Simulation summary

1. ordered Cs$_{0.25}$Rb$_{0.75}$Au in P4/mmm, P4/mmm order with 33% unlike pairs: PET-OMAD-S (machine-learned potential) volume 33.6 Å³/atom